| Crystal | System | Method | Change in outward dipole moment per cell after the reaction step and removal of any gaseous product, relative to the surface before the step [e Å] |
|---|---|---|---|
| Si(100)-(2×1), with one H on each dimer atom | etch step (*O)(*Si)(*SiH)SiH + H2O2(g) → (*Si)(*SiH)SiH(OH) + *OOH (H2O2 breaking the Si-O back bond; O inserted in one of its back bonds), 1.18 nm² cell | r²SCAN+rVV10 | 0.23 |